Computed values

HSE06+D3(BJ) predicts that Ta at the Ni position in O1-NiO2 (on 1 of 9 sublattice sites) (remark: doubtful: a missing or small moment may come from starting with too little spin, or none) has a calculated gap between filled and empty levels of 0.000 eV.
DSH gives Re at the Li position (site 1 of 2) in hexagonal LiO (on 1 of 16 sublattice sites) a calculated gap between filled and empty levels of 4.016 eV.
hybrid DFT (HSE06) gives Si at the Cu position in stannite-type SnCdCu2S4 (on 1 of 8 sublattice sites) a calculated gap between filled and empty levels of 0.000 eV.
DFT-PBEsol predicts that a neutral Hg monovacancy (next to 1 Se and 3 Te) in Hg3CdSe2Te2 [R3m] (supercell size: 32 atoms) has a calculated gap between filled and empty levels of 0.000 eV.